Computed values

When a bilayer of WSSe (Se-W-S from the bottom) on WSSe (S-W-Se from the bottom) in AbA BcB stacking (sites lettered from the bottom, anions in capitals, doped by two symmetric gates, carriers at 300 K, atoms held fixed, steps are vacuum above minus below, each extrapolated to the plane midway between the outermost atoms) is calculated with rev-vdW-DF2 with spin-orbit coupling (remark: the same calculation in r2SCAN+rVV10 missed its lab check), the potential step at a hole density of 3×10¹³ cm⁻² is -7.3 mV, the potential step at a hole density of 1×10¹³ cm⁻² is -16.0 mV, the potential step at a hole density of 0.3×10¹³ cm⁻² is -26.9 mV, the electrostatic potential step Δφ in the undoped limit is -38.9 mV, the potential step at an n-type carrier density of 0.3×10¹³ cm⁻² is -35.0 mV and the potential step at an n-type carrier density of 1×10¹³ cm⁻² is -27.0 mV.

When aqueous [Zn(OH)4]²⁻ (tetrahedral, singlet) is calculated with ωB97M-V/SMD//B3LYP-D4 with no outer waters, the ε_HOMO is -9.240 eV, the LUMO energy level (E_LUMO, potentially a diffuse state) is 1.025 eV, the continuum-model energy of solvation is -962.3 kJ/mol and the dipole moment relative to the centre of mass is 3.56 D.

We ran PBE0-D3(BJ) on gaseous SiH2F2 and found that its Si-F bond length is 1.59 Å and its Si-H bond length is 1.47 Å.

We ran r²SCAN+rVV10 on the etch step *MoI3 + *I → MoI4(g) (the Mo is an adatom, and takes I from the terrace) on Mo(110) whose terrace holds 3.6 I atoms per nm² (A = 1.12 nm² per surface cell) (remark: not checked against measurements; the open-shell product is less sure) and found that its overall energy barrier, desorption included (largest energy rise from any state to any later state) is 6.98 eV.

We ran DFT (r2SCAN) on Si substituting for Co at the coincidence interface of B20 CoSi(001) with Ti(0001) (a single antisite atom per 1.15 nm², 6:15 in-plane cell ratio, misoriented by 0°, Ti strained 3.4%/-0.5%) (remark: not checked against measurements; an idealized interface, with no sites tried inside the Ti; the partner has distorted; a lower, rearranged form isn't counted; may not be fully relaxed; the host has moments that may be an artifact; the interface was relaxed in a higher electronic state; the conductor would break within itself first) and found that its ΔE_seg (free surface) for an antisite atom moving from a bulk CoSi substitutional site onto the CoSi fracture surface, negative if bound is -2.49 eV.

We ran HSE06 ΔSCF on an In atom (bonded to 5 O at 2.01 to 2.15 Å; 4.8 Å into the amorphous InGaZnO4 from the interface) in a stack of amorphous InGaZnO4 capped with amorphous SiO2 (remark: atoms' shifts narrowly missed their lab check; one small model of the interface) and found that its In 3d BE shift (reference: mean peak position inside the amorphous InGaZnO4 film) is -0.11 eV.

We ran transition-state theory on HSE06-D3(BJ)//r²SCAN+rVV10 with a ωB97M-V cluster correction on the reaction SiH2Cl2(g) → SiHCl2* + H* (dissociative adsorption) at two bonded surface atoms (bare Si and bare Si) on H-covered Si(110) surface, apart from the reacting sites (lateral cell area of 1.25 nm²) (remark: r2SCAN+rVV10 missed its lab check on barriers) and found that its log10 of the rate in s⁻¹ per unoccupied site for gas-phase reactant at 1 Torr crossing the barrier at 400 °C is 1.0, its log10 of the rate in s⁻¹ per unoccupied site for gas-phase reactant at 1 Torr crossing the barrier at 600 °C is 1.0, its log10 of the rate in s⁻¹ per unoccupied site for gas-phase reactant at 1 Torr crossing the barrier at 800 °C is 1.1, its log10 of the rate in s⁻¹ per unoccupied site for gas-phase reactant at 1 Torr crossing the barrier at 1000 °C is 1.2, its base-10 logarithm of the rate constant (s⁻¹) at 400 °C, with the adsorbed state as the initial state is 8.7 and its base-10 logarithm of the rate constant (s⁻¹) at 600 °C, with the adsorbed state as the initial state is 9.4.

When an O atom (bonded to 2 In and 2 Zn; 3.23 Å from the defect) at an O vacancy holding two H (charge 0; as two H on metals; the missing O was bonded to 3 Zn; nearest metals Zn at 1.6 Å, Zn at 2.1 Å, Zn at 2.3 Å, Zn at 3.1 Å and In at 3.7 Å) in InGaZnO4 (amorphous, quench rate = 270 K/ps) is calculated with LAK on r²SCAN geometries (remark: such values missed their lab check; a learned potential made the glass), the electric quadrupole coupling constant C_Q of the O-17 nucleus is -1.63 MHz.

We ran r²SCAN + spin-orbit coupling on C15 CuBe2 (remark: not checked against measurements) and found that its ρ₀ × λ, isotropic constant electron mean free path is 13.3 ×10⁻¹⁶ Ω m².

We ran DFT (LDA) on wurtzite AlN with Zn on 12.5% of the cation sites and Sn on 12.5% of the cation sites (stress-free, one quasi-random Al36Zn6Sn6N48 cell) (remark: the same calculation in r2SCAN+rVV10 missed its lab check) and found that its ε∞ (E ⊥ c) is 5.12 and its εzz^∞ (z ∥ c) is 5.44.

We ran LDA on r²SCAN+rVV10 geometries on a ferroelectric Pca2_1 ZrO2(001) film sandwiched between N-terminated MoN(0001) electrodes under short-circuit conditions (8-cation-layer monodomain film, abrupt interfaces, NiAs-type MoN electrodes strained to match, cubic fluorite as the polarization reference) (remark: the same calculation in HSE06 missed its lab check; the electrode is strained by up to 7.6%; an electrode reconstructed) and found that its Schottky barrier for electrons ΦBn (P away from the contact) is 1.39 eV, its n-type Schottky barrier with polarisation pointing towards the interface is 2.74 eV, its hole injection barrier at the electrode from which the polarization points away is 2.43 eV and its Φp (P pointing toward the interface) is 1.08 eV.

We ran a mean-field microkinetic model on optB88-vdW//rev-vdW-DF2 (worse than guessing on published processes) on thermal ALD of Ir on Ir(111) from IrH(PF3)4, then H2 (doses: 10 Pa for 2 s then 100 Pa for 10 s, with 5 s purges) (remark: this model missed its lab check; near this end, growth that counts as self-limited may still rise with the dose) and found that its lower bound of the atomic layer deposition temperature window, scanned over 50–400 °C is 250 °C and its atomic layer deposition window, upper temperature (scanned 50–400 °C) is 275 °C.